We ran r²SCAN on GaCu2Pd5 (Pbam) and found that its unscreened free-carrier plasma energy ħω_p is 4.40 eV, its minimum unscreened ħω_p over polarizations is 4.00 eV, its Q_LSP (−ε′/ε″) at 633 nm is 0.46, its solar-weighted absorptance of an optically thick sample is 34 %, its T_lum (film thickness 10 nm) is 27 % and its width of the energy range where the principal components of Re ε differ in sign is 0.00 eV.
We ran r²SCAN on TaGaBa2O6 (R-3m) and found that its m_h (∥ ab) is 3.3 m0 and its hole effective mass along [001] is 5.8 m0.